Crystal & Space group & Case & Functional & Computed band gap [eV] \\
\hline
Al1 Ga2 P1 Sb2 & P3m1, trigonal & in the Ga2AlPAs2 lattice & hybrid DFT (HSE06) & 0.62 \\
O6 Sn1 V2 & C2/c, monoclinic & - & HISS+SOC & 1.49 \\